rev-vdW-DF2 run on TaH2Cp adsorbed on N-terminated ε-TaN(10-11) finished: minimum adsorbate–surface Ta–N distance = 2.12 angstrom, shortest Ta(adsorbate)–Ta(surface) bond length = 2.89 angstrom, minimum adsorbate–surface H–Ta distance = 1.90 angstrom, length of the longest Ta-C bond within the adsorbed species = 2.43 angstrom, largest C-C bond length inside the adsorbate = 1.43 angstrom, length of the longest Ta-H bond within the adsorbed species = 1.89 angstrom